compound & system & method & shortest Hf-C distance (center to ligand) [Å] & longest Hf-C distance (center to ligand) [Å] & shortest Hf-N distance (center to ligand) [Å] & longest Hf-N distance (center to ligand) [Å] & smallest N-Hf-N angle [degrees] & largest N-Hf-N angle [degrees] \\
\hline
gaseous Hf(allyl)(NMe2)3⁺ & doublet, cation of: (allyl)tris(dimethylamido)hafnium & ωB97X-D3(BJ) & 2.406 & 2.476 & 2.003 & 2.229 & 98 & 117 \\